{"formula": "crystalline Mo3Zr on amorphous ZrO2", "xc": "r²SCAN with HSE06 band edges", "remark": "a learned potential made the glass; doubtful", "p-type Schottky barrier [eV]": 4.078}
{"formula": "amorphous Si0.7Sr0.3O1.7 on GaN", "xc": "r²SCAN with hybrid band edges", "remark": "a learned potential made the glass", "ΔE_v (semiconductor relative to the insulator) [eV]": 1.635}
{"formula": "crystalline AlTi gate on amorphous Al2O3, with 2 interfacial O atoms per nm²", "xc": "r²SCAN with HSE06 band edges", "remark": "a learned potential made the glass; doubtful", "p-type Schottky barrier [eV]": 4.905}
{"formula": "GaN channel with an amorphous Al0.9Ge0.1O1.55 dielectric", "xc": "r²SCAN with hybrid band edges", "remark": "a learned potential made the glass", "ΔE_v (semiconductor relative to the insulator) [eV]": 1.234}
{"formula": "GaN channel with an amorphous Hf0.7Y0.3O1.85 dielectric", "xc": "r²SCAN with hybrid band edges", "remark": "a learned potential made the glass", "ΔE_v (semiconductor relative to the insulator) [eV]": 1.172}
{"formula": "crystalline TaN gate on amorphous ZrO2, with 4.5 interfacial O atoms per nm²", "xc": "r²SCAN with HSE06 band edges", "remark": "a learned potential made the glass; doubtful", "p-type Schottky barrier [eV]": 3.131}
{"formula": "crystalline NbAlC2 gate on amorphous Al2O3", "xc": "r²SCAN with HSE06 band edges", "remark": "a learned potential made the glass; doubtful", "p-type Schottky barrier [eV]": 4.654}
{"formula": "Sr3Ru on amorphous ZrO2", "xc": "r²SCAN with HSE06 band edges", "remark": "a learned potential made the glass; doubtful", "p-type Schottky barrier [eV]": 4.352}
{"formula": "GaN channel with an amorphous Si0.9Al0.1O1.19N0.51 dielectric", "xc": "r²SCAN with hybrid band edges", "remark": "a learned potential made the glass", "ΔE_v (semiconductor relative to the insulator) [eV]": 0.939}
{"formula": "GaN channel with an amorphous Sc0.7Ge0.3O1.65 dielectric", "xc": "r²SCAN with hybrid band edges", "remark": "a learned potential made the glass", "ΔE_v (semiconductor relative to the insulator) [eV]": 1.179}
{"formula": "crystalline W3YN4 on amorphous HfSiO4 with 2 O/nm² between them", "xc": "r²SCAN with HSE06 band edges", "remark": "a learned potential made the glass; doubtful", "p-type Schottky barrier [eV]": 3.538}
{"formula": "Mo3Ir gate on amorphous HfO2", "xc": "r²SCAN with HSE06 band edges", "remark": "a learned potential made the glass; doubtful", "p-type Schottky barrier [eV]": 3.915}